Computed values

Experiment gives GeO2 (P3121) a band gap of 6.6 eV (hexagonal, quartz type). Within r²SCAN, α-quartz GeO2 in P3121 is found to have a theoretical band gap of 3.68 eV.
Within optB88-vdW, the (101̄0) face of LiZrTa in P6₃/mmc, no. 194 (thickness t = 4.1 Å) is found to have a theoretical band gap of 0.00 eV.